Computed values

[DFT (r2SCAN)] glassy Si-C-N (20 at.% C and 19 at.% N, balance Si, ρ = 2.588 g/cm³) (remark: a learned potential made the glass): εs = 14.4
[r²SCAN+rVV10] glassy Zn0.66Si0.19W0.15O1.49 (remark: a learned potential made the glass): density = 5.227 g/cc, elastic modulus = 77.9 GPa, mean coordination of the cations = 4.37, average distance between bonded atoms = 1.897 Å, energy of formation ΔEf = -2.07 eV per atom
[DFT (r2SCAN)] glassy La0.59Al0.32Si0.09O1.54 (remark: a learned potential made the glass): calculated band gap including tail states = 4.06 eV
[r²SCAN with HSE06's shift] glassy silicon boron oxynitride (Si0.7B0.3O1.3N0.367) (remark: a learned potential made the glass): calculated Tauc gap = 5.56 eV, optical constant n at 633 nm = 1.573
[DFT (r2SCAN)] glassy Se0.59As0.23Ge0.11Si0.07 (remark: a learned potential made the glass): εs = 9.24
[r²SCAN+rVV10] glassy Te0.49Ge0.26S0.25 (remark: a learned potential made the glass): density = 4.618 g/cc, elastic modulus = 20.7 GPa, average CN = 2.59, average distance between bonded atoms = 2.513 Å, energy of formation ΔEf = -0.0618 eV per atom
[r²SCAN with HSE06's shift] glassy S0.44Se0.42Si0.14 (remark: a learned potential made the glass; this method failed a lab check: Tauc gap, between like materials): calculated Tauc gap = 1.92 eV
[DFT (r2SCAN)] glassy Si0.62Zn0.27P0.11O1.78 (remark: a learned potential made the glass): εs = 5.18